First-principles data

At the PBEsol level, MgCdZn2 (space group I4/mmm) shows a lowest optical phonon at the zone centre (negative if imaginary) of 95.91 cm⁻¹. According to r²SCAN, BaIn2Ga2 (space group I4/mmm) (+3.6% (110) biaxial strain) (remark: without LO-TO splitting) has a top optical phonon of 179 cm-1. At the PET-OMat-S (machine-learned potential) level, B2 ruthenium monosilicide shows an energy of formation of -0.6 eV/atom. When RuSi (phase not stated) is measured, the formation enthalpy is -84.098 kJ/mol. At the r2SCAN+D3(BJ) level, SrZrSi2O7 (space group Cmcm) shows a static permittivity of 10. At the HSE06+D3(BJ) level, PNO2F6 (space group C2/m) shows an energy of formation of -1.9 eV/atom. At the r²SCAN level, KYSTe (space group R3m) shows a volume of 30 Å³/atom. According to HSE06, OsInO4 (space group P21/c) (remark: doubtful) has an energy of formation of -1.2 eV/atom. According to HSE06, BaLu2Se4 (space group Fd-3m) has a theoretical band gap of 3.1 eV. According to HSE06, CuNiSn4 (space group R-3m) has a lowest optical phonon at the zone centre (negative if imaginary) of 65.67 cm⁻¹. At the PBEsol level, ScLiZnAl (space group F-43m) shows an elastic Debye temperature of 475.9 K. At the HSE06 level, Sr2CuInO3S (space group P4/nmm) (+1.6% (001) biaxial strain) shows a volume of 17 Å³/atom. According to r²SCAN, NiCuTe (space group P4/nmm) has a resistivity from phonons at 300 K (in the basal plane) of 28.52 μΩ cm, a resistivity from phonons at 300 K (along c) of 36.46 μΩ cm, an electron-phonon coupling constant λ of 0.469 and an electrons' mean free path at 300 K of 4.392 nm.